Calculated properties

| Formula | Method | Result |
|---|---|---|
| LaYO<sub>3</sub>(100) (Pnma)/MoTe<sub>2</sub>(0001) (P6<sub>3</sub>/mmc) junction, fit 2 | r2SCAN+rVV10 | work of separation 0.457 J/m^2; shortest film–substrate distance 3.16 Å; interface dipole (ID) -0.216 eV |
| CrB<sub>4</sub>(101) (Pnnm)/ZnAl<sub>2</sub>O<sub>4</sub>(100) (Fd-3m) junction | r2SCAN+rVV10 | shortest film–substrate distance 1.47 Å; interface dipole (ID) -0.0428 eV |
| W(110) deposited on LaAlO<sub>3</sub>(11−20) | r2SCAN+rVV10 with HSE06 band edges | barrier height Φ<sub>Bn</sub> 1.46 eV |
| LaMg<sub>2</sub>(100) (Fd-3m)/Cu<sub>2</sub>WS<sub>4</sub>(001) (I-42m) junction | r2SCAN+rVV10 | shortest film–substrate distance 2.48 Å |